DFT results

LiInSe2 (Pna21) by DFT (r2SCAN) → maximum directional lattice thermal conductivity at 300 K from the Boltzmann transport equation with r2SCAN 6.19 W/mK